crystal	symmetry	case	theory	remark	result	experiment
Ag7Al2	P-3m1	-	DFT (r2SCAN)	-	mean atomic volume 17 Å³/atom	-
InTm2Te	Cmcm, orthorhombic	-	r²SCAN+rVV10	4f moments left out	total magnetic moment per atom 0.0 μB/atom	-
AlCd2AgS4	Pmn2_1, orthorhombic	-	r²SCAN+rVV10	-	rigidity modulus 18 GPa; Young's modulus of elasticity 48 GPa	-
KHg2-type Al2Sr	-	-	DFT (r2SCAN)	-	bulk modulus B 47 GPa	-
Al4CoLa	Pmma, orthorhombic	-	DFT (r2SCAN)	-	ΔE for the lowest-energy site swap of two unlike atoms 2.50 eV	-
PdNiTe(111) surface	Pnma, orthorhombic	spin-restricted	DFT (r2SCAN)	-	vacuum work function 4.8 eV	-
Zn4Mg6La(30-31) surface	P-6m2, hexagonal	-	DFT (r2SCAN)	-	specific surface energy 1.0 J/m^2	-
GaMnY	Pnma, orthorhombic	-	DFT (r2SCAN)	-	formation energy -0.5 eV/atom	-
Nb3LaO9	C2/m, monoclinic	carriers: electrons	HSE06 with spin-orbit coupling where it matters, over all directions	-	electron band mass 0.56 m_0	-
Ag2Se	Pnma	-	r²SCAN+rVV10	-	formation energy -0.1 eV/atom	Ag2Se (P212121): formation enthalpy = -37.67 kJ/mol, or -0.1301 eV/atom
YMnIr	Imma	-	r²SCAN+rVV10	-	theoretical bandgap 0.0 eV	-
In2Pd3La	P6/mmm, hexagonal	-	DFT (r2SCAN)	-	mean atomic volume 21 Å³/atom	-
Ti3Sc4O12	P-1, triclinic	-	DFT (r2SCAN)	-	ε∞ (r2SCAN) 5.32	-
TaS	P-6m2	-	r²SCAN+rVV10	-	density ρ 11.62 g/cc; energy relative to competing phases 215 meV/atom; atomization energy per atom 6.56 eV/atom; electronic DOS g(EF) 0.58 per eV per atom	TaS (phase not stated): density = 9.2 g/cm³
Nb5SiB2	I4/mcm	(100) surface	DFT (r2SCAN)	-	specific surface energy 3.0 J/m^2	-
Cd3ZnS4	P-43m	(100) surface	DFT (r2SCAN)	on (100), nearest to Cd and S	dissociative adsorption barrier of gas-phase H2 (r2SCAN) 0.889 eV; E_ads(dissociated H2, adjacent fragments, r2SCAN) 0.31 eV; r2SCAN transition-state energy for H2 dissociation 0.89 eV	-